{"compound": "TiMoC₂", "space_group": "R3̄m", "method": "SevenNet-0 (machine-learned potential)", "volume [Å³ per atom]": 10.3}
{"compound": "InAlO₃", "space_group": "R32", "method": "DFT (r2SCAN)", "volume [Å³ per atom]": 10.6}
{"compound": "CdZnSb₃I", "space_group": "Cc", "system": "(0 1 0) facet, thickness t = 10.0 Å", "method": "DFT (PBE)", "remark": "doubtful: it includes the strain energy of another functional's geometry", "surface energy [J/m²]": 0.51}
{"compound": "Ni₂GeSi", "space_group": "Pmn2₁", "system": "(1 0 0) facet, thickness t = 10.2 Å", "method": "DFT (PBEsol)", "work function [eV]": 4.81}
{"compound": "fluorite-type CoSi₂", "method": "DFT (PBEsol)", "density of states within about 0.2 eV of the Fermi level [states/eV per atom]": 0.337, "mean Fermi velocity [10⁵ m/s]": 7.629}
{"compound": "AgP₂SbSe₆", "space_group": "C2", "system": "2D form, 2-layer", "method": "HSE06@PBE", "theoretical smallest direct gap [eV]": 2.110}
{"compound": "InGa₄As₄Sb", "space_group": "R3m", "system": "(112̄0) facet, thickness t = 6.2 Å", "method": "PBE+D3(BJ)", "remark": "doubtful: it includes the strain energy of another functional's geometry", "surface energy [J/m²]": 0.73}
{"compound": "Cu₃Al", "space_group": "P2₁/m", "method": "DFT (r2SCAN)", "lattice constant a [Å]": 4.230, "lattice constant b [Å]": 2.765, "lattice constant c [Å]": 8.579, "β of the conventional cell [°]": 102.5}
{"compound": "Ti₄VN₅", "space_group": "Immm", "method": "PET-MAD-S 1.6 (machine-learned potential)", "remark": "without LO-TO splitting", "highest zone-center phonon frequency [cm⁻¹]": 559}
{"compound": "WMoSi₄", "space_group": "Cmmm", "system": "(1 0 0) facet, thickness t = 9.1 Å", "method": "DFT (PBE)", "work function [eV]": 4.27}
{"compound": "CoNiSi4", "space_group": "R-3m", "system": "(11-20) surface, 3.8 Å film", "method": "SevenNet-0 (machine-learned potential)", "surface energy [J/m²]": 1.07}
{"compound": "RbAu4In2", "space_group": "I4/mcm", "system": "(101) surface, 6.0 Å film", "method": "DFT (PBEsol)", "theoretical band gap [eV]": 0.00}